First-principles data

With DFT-PBE, we obtain for GaAlAsSb (R3m) (+0.8% (0001) biaxial strain) an a-axis length of 4.255 angstrom, a length of lattice vector c of 20.66 angstrom, a crystal density of 4.511 g/cm³, a mean nearest-neighbour distance of 2.549 angstrom, a shortest Ga–neighbor distance in the first coordination shell of 2.497 angstrom and a longest Ga bond length in the first coordination shell of 2.638 angstrom.
With DFT (r2SCAN), we obtain for PbZn2SeTe2 (Cm) an a-axis length of 15.98 angstrom, a b-axis lattice constant of 4.354 angstrom, a length of lattice vector c of 10.71 angstrom, a crystal density of 6.038 g/cm³, a mean nearest-neighbour distance of 2.637 angstrom and an angle β between the conventional lattice vectors a and c of 97.23 deg.
Calculations on PbSi3C2Ge2 (P3m1) with rVV10 yield an a-axis length of 3.225 angstrom, a length of lattice vector c of 15.24 angstrom, a crystal density of 5.575 g/cm³ and a mean nearest-neighbour distance of 2.184 angstrom.
With DFT-PBE, we obtain for Ga2AlInO6 (R3) an a-axis length of 5.143 angstrom, a length of lattice vector c of 13.65 angstrom, a crystal density of 6.009 g/cm³, a mean nearest-neighbour distance of 1.953 angstrom, a shortest Ga–neighbor distance in the first coordination shell of 1.949 angstrom and a longest Ga bond length in the first coordination shell of 2.129 angstrom.